First-principles data

VPtGa(1 1 0) surface in No. 107, 9.8 Å slab; HISS; calculated E_gap: 0.00 eV
SrMg2Au4Al in R-3m; GGA-PBEsol; calculated E_gap: 0.00 eV
NbNi(1 1 0) surface in No. 123, 3.8 Å slab; HSE; calculated E_gap: 0.00 eV
δ′-Ti2N in I41/amd, (101) surface, 7.4 Å film; HSE; calculated E_gap: 0.00 eV